Calculated properties

Within MN15-L, NaRbS (space group P42/mmc) is found to have a hole mass (harmonic mean over directions) of 2.612 m_e.

Within AM05, orthorhombic La₂PtGe₃ (space group Pmm2) is found to have a density of states within about 0.4 eV of the Fermi level of 0.476 states/eV per atom.

Within r2SCAN, H2MgO2 (space group Cm) is found to have a highest zone-centre vibration of the computed cell of 3811 cm⁻¹.

Within r2SCAN, orthorhombic KAuO₂ (space group Cmcm) (+1.5% equibiaxial strain in (001), other strain components zero) is found to have a lowest optical phonon at the zone centre (negative if imaginary) of 87.71 cm⁻¹, a mean electronic relative permittivity of 3.425 and a long-wavelength refractive index (mean over directions) of 1.851.